Computed values

* Au2ZnGeS4 [Pmn21]: PET-OMAD-S (machine-learned potential) G$_{VRH}$ 17.94 GPa, Hill-averaged Young's modulus 46.79 GPa, highest zone-center phonon frequency of the computed cell 370.2 cm⁻¹, VRH Poisson's ratio 0.304, speed of sound (longitudinal, polycrystalline) 3.103 km/s, transverse sound velocity v$_t$ of the polycrystalline aggregate 1.646 km/s
* Cu2ZnGeTe4 [I-42m], Si substituting for Ge, 1 in 4: DFT-PBEsol substitution energy E$_{sub}$ 0.04 eV
* BaBiGePt$_2$ [P2$_1$/m]: PET-MAD-S 1.6 (machine-learned potential) lowest zone-center optical phonon frequency (negative if imaginary) 34.17 cm⁻¹
* CrS$_2$ (chromium disulfide) [R3m], two-dimensional (2D) nanosheet, 2 layers: rVV10 harmonic average of the effective mass of holes over crystal directions 2.193 m₀